DFT results

Task: estimate the r2SCAN result for Fe1 Ni1 Pt2 (P4/mmm).
Answer: magnetic moment per atom 1.29 μB per atom

Task: estimate the PBE result for LiAuS2 (Cm).
Answer: magnetic moment per atom 0.00 μB per atom

Q: What does r²SCAN+rVV10 give for B1 Ge1 Li1 O4 (P6_3)?
A: The magnetic moment per atom is 0.00 μB per atom.

Q: What does rev-vdW-DF2 give for H1 Li2 (R-3m)?
A: The magnetic moment per atom is 0.00 μB per atom.

Task: estimate the r2SCAN result for H2 K1 Pd1 (P4/mmm).
Answer: magnetic moment per atom 0.00 μB per atom

Q: What does r²SCAN+rVV10 give for S3 Ta1 Te1 Tl3 (R3m)?
A: The magnetic moment per atom is 0.00 μB per atom.

Q: What does r²SCAN+rVV10 give for Ca3C2H2(CN2) (Cm)?
A: The magnetic moment per atom is 0.00 μB per atom.

Task: estimate the r2SCAN result for Hf1 Mo3 Nb1 W1 (P4mm).
Answer: magnetic moment per atom 0.00 μB per atom